- InGaZnO4 (amorphous), Ga atom (bonded to 5 O; 3.82 Å from the defect) at interstitial H (charge -1; as H on metal; nearest metals Zn at 1.7 Å, In at 2.1 Å, Zn at 2.9 Å, Ga at 3.0 Å and In at 3.2 Å): HSE06 on r²SCAN geometries (remark: such values missed their lab check; a learned potential made the glass; usually not the lowest form at this charge; includes a lasting rearrangement of the glass) quadrupole coupling C_Q of ⁷¹Ga -7.1 MHz